[GGA-PBEsol] monoclinic ZrLa₂CaO₆ [#14]: mean distance d_avg of the 4 nearest atoms from the Ca site = 2.219 Å
[GGA-PBEsol] monoclinic Zn₃CaO₄ [#8]: mean distance d_avg of the 4 nearest atoms from the Ca site = 2.167 Å